## thermal ALD of CoAl on Al/Co-terminated CoAl(110) from Co(Me-amd)2, then AlCl3, then H2, doses: 10 Pa for 2 s then 100 Pa for 10 s then 100 Pa for 10 s, with 5 s purges, Me-amd: N,N'-dimethylacetamidinate
a mean-field microkinetic model on RPBE//rev-vdW-DF2 (worse than guessing on published processes) results
remark: this model missed its lab check; the model has no sink for the precursor's carbon, so any that stays limits growth; no growth of CoAl; that may be false, as this functional puts deposition too far uphill
net areal density of Al atoms added per cycle at 300 °C: 0.00 atoms/nm²
net areal density of Co atoms added per cycle at 300 °C: 0.00 atoms/nm²

## thermal ALD of RhAl on Al/Rh-terminated RhAl(110) from Rh(C2H4)2Cp, then AlI3, then H2, doses: 10 Pa for 2 s then 100 Pa for 10 s then 100 Pa for 10 s, with 5 s purges
a mean-field microkinetic model on RPBE//rev-vdW-DF2 (worse than guessing on published processes) results
remark: this model missed its lab check; the model has no sink for the precursor's carbon, so any that stays limits growth; no growth of RhAl; that may be false, as this functional puts deposition too far uphill
net areal density of Al atoms added per cycle at 100 °C: 0.00 atoms/nm²
net areal density of Rh atoms added per cycle at 100 °C: 0.00 atoms/nm²
net areal density of Al atoms added per cycle at 200 °C: 0.00 atoms/nm²
net areal density of Rh atoms added per cycle at 200 °C: 0.00 atoms/nm²
net areal density of Al atoms added per cycle at 300 °C: 0.00 atoms/nm²
net areal density of Rh atoms added per cycle at 300 °C: 0.00 atoms/nm²

## thermal ALD cycle Ru₃(CO)₁₂ → purge → Al(C₂H₅)₃ → purge for RuAl on the Al-terminated (100) surface of RuAl, doses: 10 Pa for 2 s then 100 Pa for 10 s, with 5 s purges
a mean-field microkinetic model on rev-vdW-DF2 (worse than guessing on published processes) results
remark: this model missed its lab check; growth from the precursor alone may be false; the model has no sink for the precursor's carbon, so any that stays limits growth; no growth of RuAl, with solid C favoured; that may be false, as this functional puts deposition too far uphill; the co-reactant alone keeps depositing its own metal
net areal density of Al atoms added per cycle at 200 °C: 0.00 atoms/nm²
net areal density of Ru atoms added per cycle at 200 °C: 0.00 atoms/nm²